GeAsSe (space group Pnna), tellurium at the selenium position (TeSe); r2SCAN+rVV10 with HSE06 band edges (remark: a further charge may be stable); only stable charge: 0.00 e
rocksalt PbSe, platinum at the lead position (PtPb); DD-RSH-CAM (remark: a further charge may be stable; this method missed its lab check); only stable charge: 0.00 e
zincblende InSb (space group F4̄3m), scandium at the indium position (ScIn); DD-RSH-CAM (remark: this method missed its lab check); only stable charge: 0.00 e
ordered Ga₀.₈₇₅Al₀.₁₂₅As (space group F4̄3m), indium at the gallium position (InGa), ordered alloy, 24g site, 4 As neighbours at a mean 2.46 Å; DD-RSH-CAM; only stable charge: 0.00 e
2H-MoSe2 (space group P63/mmc), interstitial Ar; HSE06 (remark: a lower state may be missing; this method missed its lab check); only stable charge: 0.00 e
hexagonal CdSe, manganese at the cadmium position (MnCd); DD-RSH-CAM (remark: this method missed its lab check); only stable charge: 0.00 e
zinc-blende CdTe (space group F-43m), Mg on Cd's site; HSE06; only stable charge: 0.00 e
MgZn7Se8 (space group F-43m), Cd on Zn's site, an ordered alloy, on the 4b site with 4 Se neighbours at a mean 2.47 Å; DD-RSH-CAM; only stable charge: 0.00 e
B1 PbS, argon interstitial defect (Arᵢ); r2SCAN+rVV10 with HSE06 band edges (remark: a lower state may be missing; this method missed its lab check); only stable charge: 0.00 e
alpha-Bi₂Te₃, rhodium at the bismuth position (RhBi); HSE06 (remark: this method missed its lab check); only stable charge: 0.00 e
ordered Ga₀.₅Al₀.₅Sb (space group P4̄m2), boron at the aluminum position (BAl), atomically ordered alloy; HSE06; only stable charge: 0.00 e
YAl3N4 (space group Cm), Er on Al's site, an ordered alloy, on the 2a site with 4 N neighbours at a mean 1.96 Å; r2SCAN with HSE06 band edges; only stable charge: 0.00 e
Al8SbAs7 (space group F-43m), P on As's site, an ordered alloy, on the 24g site with 4 Al neighbours at a mean 2.47 Å; HSE06; only stable charge: 0.00 e
ordered In₀.₅Al₀.₅P (space group P4̄m2), arsenic at the phosphorus position (AsP); r2SCAN with HSE06 band edges; only stable charge: 0.00 e
1T-HfS₂ (space group P3̄m1), selenium at the sulfur position (SeS); r2SCAN+rVV10 with HSE06 band edges; only stable charge: 0.00 e